DFT results

Formula, Symmetry, Theory, Remark, Energy of mixing from Ir and Ag in the Fm-3m structure [meV/atom]
AgIr, P4/mmm, PET-OMat-S (machine-learned potential), doubtful: the cell and its end members may not have kept one structure, 556.3
AgIr3, Pm-3m, DFT (r2SCAN), doubtful: it includes the strain energy of another functional's geometry, 492.6